First-principles data

Compound  Space group  Case  Theory  Remark  Energy of formation [eV]
GeSi7  P-43m  neutral antisite Ge on the Si sublattice (Ge(Si)) (next to 1 Ge and 3 Si), 32-atom simulation cell, Ge-rich chemical potentials  r²SCAN  -  0.04
AlGa2P2Sb  P3m1  neutral Sb interstitial (Sb(i)), 24-atom supercell, elemental reference states  r2SCAN+rVV10  doubtful: it includes the strain energy of another functional's geometry  4.49
GeN4Si2  Pm  neutral Ge vacancy defect (Vac(Ge)) (site 1 of 2), 28-atom supercell, elemental reference states  GGA-PBEsol  -  9.10
Cl4I2Li3Na3  P2/m  neutral Na vacancy defect (Vac(Na)) (next to 3 Cl and 3 I), 24-atom supercell, elemental reference states  PET-OMat-S+D3(BJ) (machine-learned potential)  -  2.86
CdSnTe3  R3m  neutral antisite Cd on the Te sublattice (Cd(Te)) (next to 3 Cd and 3 Sn), 35-atom supercell, elemental reference states  SevenNet-l3i5 (machine-learned potential)  -  -0.29
GeO6Si2  C2  neutral O vacancy defect (Vac(O)) (site 3 of 3), 36-atom supercell, elemental reference states  GGA-PBEsol  -  4.12
ClCs2I  R-3m  neutral Cl interstitial (Cl(i)), 28-atom supercell, elemental reference states  GGA-PBE  doubtful: it includes the strain energy of another functional's geometry  0.83
C3Mo2Ti2  R3m  neutral C vacancy defect (Vac(C)) (site 2 of 3), 28-atom supercell, elemental reference states  SevenNet-l3i5 (machine-learned potential)  -  1.23
Hf2Se3Te3Zr  P3m1  neutral Hf vacancy defect (Vac(Hf)) (site 2 of 2), 36-atom supercell, elemental reference states  PET-OMAD-S (machine-learned potential)  doubtful: it includes the strain energy of another functional's geometry  4.63
AsP  -  neutral P vacancy defect (Vac(P)) (site 2 of 3) in a sheet, 36-atom simulation cell, P-rich chemical potentials  GGA-PBEsol  -  1.02
SrIn2P2  P63/mmc  neutral In-on-Sr antisite, 30-atom cell, from the pure elements  GGA-PBE  -  2.93
tungsten disulfide  -  neutral antisite W on the S sublattice (W(S)) in a sheet, 36-atom simulation cell, W-rich chemical potentials  DFT-LDA  -  5.86
C3NbTaTi  Pm  neutral O interstitial (O(i)), 24-atom supercell, elemental reference states  SevenNet-l3i5 (machine-learned potential)  -  2.34
C2HfSi  Cmc21  neutral O interstitial (O(i)), +1.5% biaxial strain in the (10-10) plane of the ordered structure, 32-atom supercell, referenced to the pure elements  r2SCAN+D3(BJ)  doubtful: it includes the strain energy of another functional's geometry  -2.13
Zr2MoRh3  R-3m  neutral Zr vacancy, 24-atom cell, from the pure elements  PET-OMAD-S (machine-learned potential)  -  3.07
hexagonal lanthanum chloride  -  neutral La vacancy defect (Vac(La)), 24-atom simulation cell, La-rich chemical potentials  r²SCAN  -  14.18